Task: estimate the r2SCAN+U shifted to the HSE06 gap result for K2AgFeF6 (Fm-3m).
Answer: refractive index at long wavelengths 1.55, electronic permittivity 2.42, refractive index at 589 nm 1.58, Abbe number 24, onset of direct absorption at 1 per μm 4.22 eV and calculated onset above band gap 0.92 eV